The reaction F* + H* → HF(g) (recombinative desorption) at the two atoms of one dimer (Ge-F and Sn-H) on otherwise Cl-passivated Ge(001)-2×1 surface (slab model with a 2.56 nm² lateral cell) was studied in r2SCAN+rVV10, where its R(F-H) in the transition-state geometry, new bond equals 1.32 Å, its d(Sn–H) at the TS (bond cleaved) equals 1.95 Å, its d(Ge–F) at the TS (bond cleaved) equals 1.93 Å and its lower bound on the TS imaginary frequency equals 1128 1/cm.